Computed values

4H-SiC (space group #186), interstitial Ti atom, 4H polytype, charge 0, spin 1, about Cs symmetry, nucleus: C with 4 Si at 1.83 to 1.98 Å and 1 Ti at 2.13 Å, 2.13 Å from the atom with the most spin by DFT-HSE06 (remark: the ground state is unsure) -> principal ¹³C hyperfine coupling constant of smallest magnitude -0.85 MHz, A(¹³C) principal value (second largest in magnitude) -2.73 MHz, principal ¹³C hyperfine coupling constant of largest magnitude -7.47 MHz, core contribution to A_iso(¹³C) -4.85 MHz